Q: What does r2SCAN give for the 119Sn Mössbauer spectrum of YCo<sub>3</sub>Sn<sub>2</sub> (P6/mmm)?
A: The isomer shift against CaSnO3 or SnO2 (Sn) is 1.55 mm/s, the quadrupole splitting (Sn) is 1.17 mm/s, the field gradient Vzz (Sn) is -14.2 ×10²¹ V/m² and the field gradient's asymmetry (Sn) is 0.00.

Q: What does r2SCAN give for the 119Sn Mössbauer spectrum of HfTiSnO<sub>6</sub> (P4<sub>2</sub>nm)?
A: The isomer shift against CaSnO3 or SnO2 (Sn) is 0.05 mm/s, the quadrupole splitting (Sn) is 0.37 mm/s, the field gradient Vzz (Sn) is -4.46 ×10²¹ V/m² and the field gradient's asymmetry (Sn) is 0.26.

Task: estimate the r2SCAN result for the 119Sn Mössbauer spectrum of Y<sub>4</sub>CoSn (C2/c).
Answer: isomer shift against CaSnO3 or SnO2 (Sn) 1.79 mm/s, quadrupole splitting (Sn) -1.04 mm/s, field gradient Vzz (Sn) 12.5 ×10²¹ V/m² and field gradient's asymmetry (Sn) 0.06

Task: estimate the r²SCAN+rVV10 result for the 119Sn Mössbauer spectrum of AgSnSe (P21/c).
Answer: isomer shift against CaSnO3 or SnO2 (Sn) 2.67 mm/s, quadrupole splitting (Sn) 1.43 mm/s, field gradient Vzz (Sn) -16.4 ×10²¹ V/m² and field gradient's asymmetry (Sn) 0.57

Task: estimate the r²SCAN+rVV10 result for the 119Sn Mössbauer spectrum of Rb<sub>2</sub>MgSnS<sub>4</sub> (I-4).
Answer: isomer shift against CaSnO3 or SnO2 (Sn) 1.26 mm/s, quadrupole splitting (Sn) -0.49 mm/s, field gradient Vzz (Sn) 5.87 ×10²¹ V/m² and field gradient's asymmetry (Sn) 0.00

Task: estimate the r2SCAN result for the 119Sn Mössbauer spectrum of Tb<sub>2</sub>SnS<sub>5</sub> (Pbam).
Answer: isomer shift against CaSnO3 or SnO2 (Sn) 1.22 mm/s, quadrupole splitting (Sn) -0.28 mm/s, field gradient Vzz (Sn) 3.13 ×10²¹ V/m² and field gradient's asymmetry (Sn) 0.68

Task: estimate the r2SCAN result for the 119Sn Mössbauer spectrum of ordered Ni<sub>3</sub>Sn<sub>0.25</sub>Ge<sub>0.75</sub> (P4/mmm).
Answer: isomer shift against CaSnO3 or SnO2 (Sn) 1.43 mm/s, quadrupole splitting (Sn) -0.18 mm/s, field gradient Vzz (Sn) 2.13 ×10²¹ V/m² and field gradient's asymmetry (Sn) 0.00

Q: What does r²SCAN+rVV10 give for the 119Sn Mössbauer spectrum of KGaSnTe<sub>3</sub> (Cmcm)?
A: The isomer shift against CaSnO3 or SnO2 (Sn) is 3.56 mm/s, the quadrupole splitting (Sn) is -0.07 mm/s, the field gradient Vzz (Sn) is 0.79 ×10²¹ V/m² and the field gradient's asymmetry (Sn) is 0.06.

Q: What does r2SCAN give for the 119Sn Mössbauer spectrum of Pd<sub>8</sub>Sn<sub>2</sub>Bi (Immm)?
A: The isomer shift against CaSnO3 or SnO2 (Sn) is 1.55 mm/s, the quadrupole splitting (Sn) is 0.30 mm/s, the field gradient Vzz (Sn) is 3.15 ×10²¹ V/m² and the field gradient's asymmetry (Sn) is 0.99.

Q: What does r2SCAN give for the 119Sn Mössbauer spectrum of Cr<sub>2</sub>Ti<sub>3</sub>Sn(PO<sub>4</sub>)<sub>6</sub> (P1)?
A: The isomer shift against CaSnO3 or SnO2 (Sn) is -0.21 mm/s, the quadrupole splitting (Sn) is 0.49 mm/s, the field gradient Vzz (Sn) is -5.68 ×10²¹ V/m² and the field gradient's asymmetry (Sn) is 0.49.

Task: estimate the r2SCAN result for the 119Sn Mössbauer spectrum of Au<sub>4</sub>InSn<sub>12</sub> (Im-3).
Answer: isomer shift against CaSnO3 or SnO2 (Sn) 2.32 mm/s, quadrupole splitting (Sn) -0.17 mm/s, field gradient Vzz (Sn) 2.02 ×10²¹ V/m² and field gradient's asymmetry (Sn) 0.05

Q: What does r2SCAN give for the 119Sn Mössbauer spectrum of La<sub>2</sub>Au<sub>4</sub>SnGe<sub>3</sub> (P-4m2)?
A: The isomer shift against CaSnO3 or SnO2 (Sn) is 2.02 mm/s, the quadrupole splitting (Sn) is 1.13 mm/s, the field gradient Vzz (Sn) is -13.6 ×10²¹ V/m² and the field gradient's asymmetry (Sn) is 0.00.

Task: estimate the r2SCAN result for the 119Sn Mössbauer spectrum of LaAlSn (P-6m2).
Answer: isomer shift against CaSnO3 or SnO2 (Sn) 1.66 mm/s, quadrupole splitting (Sn) 0.51 mm/s, field gradient Vzz (Sn) -6.14 ×10²¹ V/m² and field gradient's asymmetry (Sn) 0.00

Q: What does r2SCAN give for the 119Sn Mössbauer spectrum of Y<sub>3</sub>Cu<sub>4</sub>Sn<sub>2</sub>Si<sub>2</sub> (Immm)?
A: The isomer shift against CaSnO3 or SnO2 (Sn) is 1.63 mm/s, the quadrupole splitting (Sn) is -0.95 mm/s, the field gradient Vzz (Sn) is 10.9 ×10²¹ V/m² and the field gradient's asymmetry (Sn) is 0.59.

Q: What does r2SCAN give for the 119Sn Mössbauer spectrum of Sc<sub>2</sub>Rh<sub>3</sub>Sn (P-3m1)?
A: The isomer shift against CaSnO3 or SnO2 (Sn) is 1.33 mm/s, the quadrupole splitting (Sn) is 0.05 mm/s, the field gradient Vzz (Sn) is -0.63 ×10²¹ V/m² and the field gradient's asymmetry (Sn) is 0.00.

Task: estimate the r2SCAN result for the 119Sn Mössbauer spectrum of Rh<sub>5</sub>SnSi (P4/mmm).
Answer: isomer shift against CaSnO3 or SnO2 (Sn) 1.27 mm/s, quadrupole splitting (Sn) 0.15 mm/s, field gradient Vzz (Sn) -1.76 ×10²¹ V/m² and field gradient's asymmetry (Sn) 0.00

Q: What does r2SCAN give for the 119Sn Mössbauer spectrum of La<sub>3</sub>Ni<sub>2</sub>PdSn<sub>3</sub> (P-62m)?
A: The isomer shift against CaSnO3 or SnO2 (Sn) is 1.83 mm/s, the quadrupole splitting (Sn) is -0.89 mm/s, the field gradient Vzz (Sn) is 10.7 ×10²¹ V/m² and the field gradient's asymmetry (Sn) is 0.06.

Q: What does r2SCAN give for the 119Sn Mössbauer spectrum of Ba<sub>3</sub>PdIn<sub>3</sub>Sn<sub>2</sub> (P-62m)?
A: The isomer shift against CaSnO3 or SnO2 (Sn) is 2.19 mm/s, the quadrupole splitting (Sn) is 2.56 mm/s, the field gradient Vzz (Sn) is -30.9 ×10²¹ V/m² and the field gradient's asymmetry (Sn) is 0.00.

Task: estimate the r2SCAN result for the 119Sn Mössbauer spectrum of CdSnP<sub>14</sub> (Pnma).
Answer: isomer shift against CaSnO3 or SnO2 (Sn) 3.26 mm/s, quadrupole splitting (Sn) 1.65 mm/s, field gradient Vzz (Sn) -19.8 ×10²¹ V/m² and field gradient's asymmetry (Sn) 0.05

Task: estimate the r2SCAN result for the 119Sn Mössbauer spectrum of Ni<sub>7</sub>SnP<sub>2</sub> (I4/mmm).
Answer: isomer shift against CaSnO3 or SnO2 (Sn) 1.29 mm/s, quadrupole splitting (Sn) 0.08 mm/s, field gradient Vzz (Sn) -1.00 ×10²¹ V/m² and field gradient's asymmetry (Sn) 0.00

Q: What does r²SCAN+rVV10 give for the 119Sn Mössbauer spectrum of RbTl<sub>2</sub>Sn<sub>2</sub>Cl<sub>7</sub> (Imm2)?
A: The isomer shift against CaSnO3 or SnO2 (Sn) is 3.77 mm/s, the quadrupole splitting (Sn) is 0.99 mm/s, the field gradient Vzz (Sn) is -11.7 ×10²¹ V/m² and the field gradient's asymmetry (Sn) is 0.36.

Q: What does r2SCAN give for the 119Sn Mössbauer spectrum of Ga<sub>4</sub>SnBi (F-43m)?
A: The isomer shift against CaSnO3 or SnO2 (Sn) is 3.12 mm/s and the quadrupole splitting (Sn) is 0.00 mm/s.

Q: What does r²SCAN+rVV10 give for the 119Sn Mössbauer spectrum of C<sub>4</sub>H<sub>10</sub>O<sub>2</sub>SSn (Pnma)?
A: The isomer shift against CaSnO3 or SnO2 (Sn) is 1.37 mm/s, the quadrupole splitting (Sn) is 3.65 mm/s, the field gradient Vzz (Sn) is -39.7 ×10²¹ V/m² and the field gradient's asymmetry (Sn) is 0.84.

Task: estimate the r2SCAN result for the 119Sn Mössbauer spectrum of ScVSn (P4/nmm).
Answer: isomer shift against CaSnO3 or SnO2 (Sn) 1.72 mm/s, quadrupole splitting (Sn) 0.00 mm/s, field gradient Vzz (Sn) 0.018 ×10²¹ V/m² and field gradient's asymmetry (Sn) 0.00